Task: estimate the r2SCAN result for In4GeSb2Se in I-42m, no. 121.
Answer: elastic tensor component C44 28.39 GPa, νH 0.292, polycrystalline longitudinal sound velocity 3.680 km/s, transverse wave speed cT in a polycrystalline solid 1.996 km/s and θD from the mean sound velocity 207.8 K

Q: What does SevenNet-l3i5 (machine-learned potential) give for Cd5ZnS3Se3 in P3m1, no. 156?
A: The elastic tensor component C44 is 13.42 GPa, the νH is 0.362, the polycrystalline longitudinal sound velocity is 3.772 km/s, the transverse wave speed cT in a polycrystalline solid is 1.752 km/s and the θD from the mean sound velocity is 195.8 K.

Q: What does Stillinger-Weber (force field) give for CdHgZnSe3 in P3m1 (on the lattice of CdHgZnS3)?
A: The elastic tensor component C44 is 28.60 GPa, the νH is 0.351, the polycrystalline longitudinal sound velocity is 4.053 km/s, the transverse wave speed cT in a polycrystalline solid is 1.944 km/s and the θD from the mean sound velocity is 228.4 K.

Q: What does MACE-MPA-0 (machine-learned potential) give for BaCaO2 in P4/mmm?
A: The elastic tensor component C44 is 47.08 GPa, the νH is 0.255, the polycrystalline longitudinal sound velocity is 5.544 km/s, the transverse wave speed cT in a polycrystalline solid is 3.180 km/s and the θD from the mean sound velocity is 398.0 K.

Q: What does r2SCAN give for ordered Sr0.5Ca0.5Y2O4 in F-43m, no. 216?
A: The elastic tensor component C44 is 58.44 GPa, the νH is 0.333, the polycrystalline longitudinal sound velocity is 6.322 km/s, the transverse wave speed cT in a polycrystalline solid is 3.161 km/s and the θD from the mean sound velocity is 416.3 K.

Task: estimate the MACE-MPA-0 (machine-learned potential) result for Cd2HgSe2Te in P3m1, no. 156.
Answer: elastic tensor component C44 11.90 GPa, νH 0.341, polycrystalline longitudinal sound velocity 3.042 km/s, transverse wave speed cT in a polycrystalline solid 1.495 km/s and θD from the mean sound velocity 156.6 K

Task: estimate the PET-OMAD-S (machine-learned potential) result for La2PdCu in P4/mmm, no. 123.
Answer: elastic tensor component C44 10.33 GPa, νH 0.422, polycrystalline longitudinal sound velocity 3.207 km/s, transverse wave speed cT in a polycrystalline solid 1.179 km/s and θD from the mean sound velocity 139.4 K

Q: What does PET-OMAD-S (machine-learned potential) give for InSc3N4 in R3m?
A: The elastic tensor component C44 is 38.84 GPa, the νH is 0.350, the polycrystalline longitudinal sound velocity is 6.790 km/s, the transverse wave speed cT in a polycrystalline solid is 3.259 km/s and the θD from the mean sound velocity is 447.5 K.

Task: estimate the PET-OMat-S (machine-learned potential) result for ordered LiMg0.5Zn0.5N in R3m, no. 160.
Answer: elastic tensor component C44 97.26 GPa, νH 0.199, polycrystalline longitudinal sound velocity 7.698 km/s, transverse wave speed cT in a polycrystalline solid 4.718 km/s and θD from the mean sound velocity 715.0 K

Q: What does MACE-MPA-0 (machine-learned potential) give for Mn6C in P-31m, no. 162?
A: The elastic tensor component C44 is 72.38 GPa, the νH is 0.283, the polycrystalline longitudinal sound velocity is 5.954 km/s, the transverse wave speed cT in a polycrystalline solid is 3.275 km/s and the θD from the mean sound velocity is 496.7 K.

Q: What does LDA give for anti-ReO3-type sodium nitride?
A: The elastic tensor component C44 is 7.40 GPa, the νH is 0.280, the polycrystalline longitudinal sound velocity is 5.625 km/s, the transverse wave speed cT in a polycrystalline solid is 3.112 km/s and the θD from the mean sound velocity is 354.9 K.

Q: What does MACE-MPA-0 (machine-learned potential) give for CuTlO2 in P-4m2?
A: The elastic tensor component C44 is 25.22 GPa and the νH is 0.399.

Q: What does PET-MAD-S 1.6 (machine-learned potential) give for Ga3B3As4Bi2 in P3m1, no. 156?
A: The elastic tensor component C44 is 49.09 GPa, the νH is 0.213, the polycrystalline longitudinal sound velocity is 4.809 km/s, the transverse wave speed cT in a polycrystalline solid is 2.905 km/s and the θD from the mean sound velocity is 349.5 K.

Task: estimate the PET-OMat-S (machine-learned potential) result for hexagonal Laves phase Mn2Co3Ge in P63/mmc.
Answer: elastic tensor component C44 37.34 GPa, νH 0.353, polycrystalline longitudinal sound velocity 4.939 km/s, transverse wave speed cT in a polycrystalline solid 2.356 km/s and θD from the mean sound velocity 339.6 K

Measurements on HfRh (phase not stated) find a Debye temperature of 270 K (calorimetric, annealed 3 h at 1600 C).
Task: estimate the PET-OMat-S (machine-learned potential) result for HfRh in P4/mmm, no. 123.
Answer: elastic tensor component C44 55.20 GPa, νH 0.386, polycrystalline longitudinal sound velocity 4.218 km/s, transverse wave speed cT in a polycrystalline solid 1.818 km/s and θD from the mean sound velocity 236.2 K

Q: What does SevenNet-0 (machine-learned potential) give for MgRuPtIn in P4/mmm (remark: doubtful: it relaxed to a cell whose proportions differ from the given one's by over 8%)?
A: The elastic tensor component C44 is 57.48 GPa, the νH is 0.388, the polycrystalline longitudinal sound velocity is 4.058 km/s, the transverse wave speed cT in a polycrystalline solid is 1.737 km/s and the θD from the mean sound velocity is 228.8 K.